compound & case & method & remark & result \\
\hline
rutile MgF2 & Mo_Mg, μi = μi(pure element) for every species & rev-vdW-DF2 with HSE06 band edges & not checked against measurements & formation energy with Fermi level in mid gap 5.46 eV; most stable charge with Fermi level in mid gap 1 e \\
reaction between surface-bound ZnCl and H that leaves Zn and HCl adsorbed on the (111) plane of rhodium & - & rev-vdW-DF2 & this method puts whole depositions too far uphill & reaction energy (each species adsorbed separately) 1.28 eV \\